Computed values

HSE06 hybrid DFT gives Li₂SbF₅ (Cm) (carriers: electrons) a minimum vertical separation between the two lowest conduction bands near the CBM (HSE06 without SOC, up to 5 eV) of 0.61 eV.